Q: What does DFT (r2SCAN) give for cubic ScPd2Cd [Fm-3m]?
A: The E_form is -0.8 eV/atom.